Calculated properties

crystal; symmetry; case; method; remark; result
bixbyite In2O3; Ia-3; F at the O position neighboring Mg at the In position (F_O–Mg_In), charge +1, spin 1/2, on the In site with 6 O at a mean 2.18 Å, about C1 symmetry, nucleus: In with 6 O at 2.13 to 2.30 Å, 4.83 Å from the atom with the most spin; PBEsol on HSE06 geometries; -; "quadrupole coupling eQVzz/h of ¹¹⁵In -96.9 MHz; net spin on the atom (in its Voronoi cell) 0.002 electrons"
CH3(a) → CH2(a) + H(a) on CoSi(100)-Co/Si; -; -; optB88-vdW//rev-vdW-DF2; not checked against measurements; reaction energy (each species adsorbed separately) 0.46 eV
baddeleyite-type HfO2; -; Tc at the Hf position, spin state with total moment 1 μB for defect charge -4 and 0 μB for defect charge -5; HISS; "one charge is never the lowest (negative U); such values missed their lab check"; vertical photoionization energy (electron release from charge -5) 1.56 eV
adsorbed CH on the Si-terminated (011) facet of IrSi (axes chosen so that b < a < c); -; -; optB88-vdW//rev-vdW-DF2; the same calculation in rev-vdW-DF2 missed its lab check; formation energy (against CH4(g) and H2(g)) 1.89 eV
an adlayer of atomic Si on Al-terminated θ-CuAl2(001); -; 1.46 nm² cell; rev-vdW-DF2; the surface itself rearranges; "work function (10.9 per nm²) 4.69 eV; mean Bader charge per adsorbate (10.9 per nm²) -0.59 e"
ZrCp(NMe2)3 adsorbed on Si(110), with one H on each top Si atom; -; associative (non-dissociative) adsorption at 0.80 nm⁻²; r2SCAN+rVV10; -; "deformation energy of the surface 0.01 eV; deformation energy of the adsorbate 0.04 eV; interaction energy of the deformed adsorbate and surface -0.62 eV; nonlocal dispersion term of the adsorption energy -0.49 eV"
gaseous WOF4(AsH3)⁺; -; doublet, cation of: (arsine)tetrafluorooxotungsten; ωB97X-D3(BJ); -; "Hirshfeld charge on the W atom 1.04 e; Hirshfeld charge on the O atom -0.21 e; least positive Hirshfeld charge on one F atom -0.19 e; most positive Hirshfeld charge on one F atom -0.14 e; Hirshfeld charge on the arsine ligand 0.83 e; Hirshfeld spin population on the W atom 0.01"
gaseous AlH(CH3)Br; -; 10 Pa in 100 Pa of N2; unimolecular rate theory on ωB97M(2)//PBE0-D3(BJ); the same calculation in ωB97M-V missed its lab check on main-group rates; "log10 of the total one-step unimolecular decomposition rate in s⁻¹ (100 °C) -27.2; log10 of the total one-step unimolecular decomposition rate in s⁻¹ (200 °C) -18.7; log10 of the total one-step unimolecular decomposition rate in s⁻¹ (300 °C) -13.1; log10 of the total one-step unimolecular decomposition rate in s⁻¹ (400 °C) -9.1; temperature at which the total one-step unimolecular decomposition rate reaches 0.01 s⁻¹ 705 °C"
C11b MoSi2(110) roughened by a half-monolayer strip of its own atoms between two straight steps; -; about 11.8 Å between adjacent steps, 106 Å² simulation cell area; PBEsol + Boltzmann transport; the same calculation in r2SCAN missed its lab check on pure metals; "diffuseness 1 - p of electron scattering (share of drift momentum lost, 0 if specular) 0.224; added resistivity times thickness per surface of a thick film (averaged over current directions) 18.10 μΩ cm nm; added resistivity times thickness per surface of a thick film (current along [1-1-1], parallel to the steps) 10.54 μΩ cm nm; added resistivity times thickness per surface of a thick film (current perpendicular to [1-1-1], across the steps) 25.47 μΩ cm nm"
underdense amorphous InGaZnO4 of density 5.24 g/cm³; -; "O atom (bonded to 2 In and 1 Zn; 3.02 Å from the defect) at an O vacancy holding two H (charge 0; as two H on metals; the missing O was bonded to 2 Ga and 1 Zn; nearest metals Ga at 1.9 Å, Zn at 2.1 Å, Ga at 2.2 Å, In at 3.4 Å and Ga at 3.7 Å)"; HSE06 on r2SCAN geometries; "such values missed their lab check; a learned potential made the glass"; quadrupole coupling C_Q of ¹⁷O 3.42 MHz
amorphous In-Zn oxide (In:Zn = 1:1); -; "O atom (bonded to 3 In and 1 Zn; 3.42 Å from the defect) at interstitial H (charge -1; as a hydroxyl; nearest metals Zn at 2.4 Å, Zn at 2.5 Å, In at 2.5 Å, In at 2.6 Å and In at 2.7 Å)"; LAK on r2SCAN geometries; "such values missed their lab check; a learned potential made the glass; it may ionize in a larger cell; metals trap two of the electrons, and in HSE06 such forms are almost never as stable as charge +1; includes a lasting rearrangement of the glass"; quadrupole coupling C_Q of ¹⁷O 3.21 MHz
the first intermediate in the aqueous cleavage of the Ge-Si bond of Ge(SiH3)(OH)2-SiH3 (a cluster model of SiGe) by F⁻; -; "3 further explicit waters, etchant at 1 mol/L, associative path; at this point: adduct"; ωB97M-V/SMD//B3LYP-D4; -; "Ge-Si Wiberg bond order (bond to the leaving group) 0.94; intrinsic atomic orbital charge on the central Ge 0.87 e; intrinsic atomic orbital charge on the leaving Si 0.42 e; Ge-F Wiberg bond order (new bond) 0.20"